Simulation summary

r2SCAN+rVV10 gives an At5K4Na(11-20) slab in No. 166 (7.5 Å film) a γ_surf of 0.3 J/m^2.
r2SCAN+D3(BJ) predicts that an Ag2Ba2Se5Th(100) slab in No. 12 (6.3 Å film) has a calculated lowest direct band-gap energy E_dir of 0.870 eV.
r2SCAN+D3(BJ) predicts that a CN2Zr8(010) slab in No. 12 (11.5 Å film) has a work function of 3.0 eV.
HSE06 gives the (100) surface of Ag2SiS3 in Cmc21 (5.7 Å film) an E_vac − E_CBM of 3.2 eV.
DD-r2SCANH gives a Ti-on-Al substitution (site 6 of 6) in Al3AsPSb in No. 1 (1 in 24) a calculated largest eigenvalue gap in the neighborhood of the Fermi level of 1.353 eV, a calculated E_LUMO − E_HOMO of 1.353 eV, a total spin moment per cell of 1 μ_B and a highest spin magnetic moment among all atomic sites of 0.899 μ_B.
TASK predicts that a MgSb2Sr2(110) slab in No. 36 (9.2 Å film) has an E_vac − E_CBM of 1.0 eV.
rev-vdW-DF2 gives a (101) film of YAuBi2 (about 8 Å thick ({112} on the underlying tetragonal axes)) a work function of 4.3 eV.
r²SCAN gives AlIr2Mg in No. 123 an elastic modulus C33 of 352.5 GPa, an elastic modulus C44 of 129.2 GPa, a Voigt-Reuss-Hill Poisson ratio ν_VRH of 0.255, a longitudinal sound velocity v_l (polycrystalline) of 5.327 km s⁻¹, a polycrystalline transverse sound velocity of 3.057 km s⁻¹ and a Debye temperature Θ_D from the average sound velocity of 419.7 K.
r2SCAN+SOC gives a La-on-Sr substitution (site 3 of 3) in CaSr5Zn6 in No. 12 (1 in 15) a density of electronic states g(E) within roughly 0.4 eV on either side of the Fermi level of 0.675 states/eV per atom.
mBEEF gives Na3AuIn2 in Fd-3m a density of electronic states g(E) within roughly 0.4 eV on either side of the Fermi level of 0.336 states/eV per atom.
r²SCAN predicts that a thin film exposing the (11-20) face of Cs4H5K (about 9 Å thick (on the ordered crystal's own axes), with Tl for the outermost Cs) has a valence band maximum below the vacuum level of 4.1 eV.
rev-vdW-DF2 predicts that a Hf-on-Bi substitution in anti-ThCr2Si2-type BiLa2O2 (1 in 5) (remark: doubtful: it includes the strain energy of another functional's geometry) has a substitution energy E_sub of 3.8 eV.
LDA predicts that Hf5ZrSn2Ge in Amm2 has a density of electronic states g(E) within roughly 0.4 eV on either side of the Fermi level of 0.526 states/eV per atom.
HISS predicts that a neutral Sc vacancy (site 1 of 2) in CdO6Sc2Sn in No. 146 (40-atom cell) (remark: doubtful) has a calculated largest eigenvalue gap in the neighborhood of the Fermi level of 2.670 eV.
PBEsol gives a CdPb4Te5(100) slab in No. 12 (15.4 Å film) a γ_surf of 0.4 J/m^2.
PBEsol predicts that a Bi-on-Sn substitution in BaO4Sn3 in No. 190 (1 in 12) (remark: doubtful: the moment doesn't fit the electron count, so bands are partly filled on this k-mesh) has a total spin moment per cell of 0.571 μ_B and a highest spin magnetic moment among all atomic sites of 0.052 μ_B.
HSE06 predicts that SrCa5S6 in C2/m has a cell length a of 7.053 Å, a cell length b of 12.22 Å, a unit-cell edge length c of 7.051 Å, a ρ of 2.786 g cm⁻³, an average nearest-neighbor distance ⟨d_NN⟩ of 2.838 Å and an interaxial angle β in the conventional cell of 109.5 degrees.
optB88-vdW predicts that a neutral Pd antisite on the Pt site (12-fold site) in AlPdPt2 in No. 69 (32-atom cell) has a density of electronic states g(E) within roughly 0.4 eV on either side of the Fermi level of 0.559 states/eV per atom.
r2SCAN+rVV10 gives a Hf-on-Co substitution in L12 Co3Ta (1 in 24) a density of electronic states g(E) within roughly 0.4 eV on either side of the Fermi level of 0.784 states/eV per atom.
PBEsol predicts that the (11-20) surface of SnSi3C in R3m (5.5 Å film) has a work function of 4.5 eV.
r²SCAN gives a neutral Te vacancy (next to 1 Pt and 2 V) in a sheet of PtTe6V2 (27-atom cell, from the pure elements) a defect formation energy of 1.2 eV.
PBEsol predicts that an Ag2BGaO4(100) slab in No. 82 (12.1 Å film) has a calculated lowest direct band-gap energy E_dir of 0.899 eV.
LDA predicts that an AgF6GaRb(100) slab in No. 5 (11.5 Å film) has an E_vac − E_CBM of 7.6 eV.
MACE-MPA-0 (machine-learned potential) predicts that a Cr-on-Fe substitution (9-fold site) in Al4Fe3 in No. 139 (1 in 15) has a substitution energy E_sub of 0.5 eV.
GAM gives an As2CrLa(11-20) slab in No. 166 (4.0 Å film) a calculated energy gap of 0.0 eV.
r²SCAN gives the (100) surface of BaAgGa3 in I4mm (6.7 Å film) a work function of 3.2 eV.
LDA gives C3OSc8Se4 in No. 166 a density of electronic states g(E) within roughly 0.4 eV on either side of the Fermi level of 0.294 states/eV per atom.
PBEsol gives Hf2MnRh in No. 123 a compression modulus of 192 GPa.
r²SCAN predicts that an Au-on-Nb substitution in AlCNb2 MAX phase (1 in 16) has a cell length a of 3.100 Å, a unit-cell edge length c of 14.10 Å, a ⟨d_NN⟩ (dopant site, 3-fold coordination) of 2.507 Å and a volumetric strain based on volume per atom of 0.728 %.
r²SCAN gives a Mg-on-Ag substitution in Ag2AlCuSc4 in No. 166 (1 in 8) a cell length a of 4.785 Å, a unit-cell edge length c of 23.33 Å, a ⟨d_NN⟩ (dopant site, 14-fold coordination) of 3.116 Å and a volumetric strain based on volume per atom of 0.713 %.
PBEsol gives Sr substituting for Ca (11-fold site) in Ca2AuGe2 in C2/m (1 in 12) a density of electronic states g(E) within roughly 0.4 eV on either side of the Fermi level of 0.311 states/eV per atom.
PBEsol predicts that a Ru-on-Nb substitution (next to 2 Au and 12 Nb) in Au2Nb3 in No. 139 (1 in 15) has a substitution energy E_sub of 0.2 eV.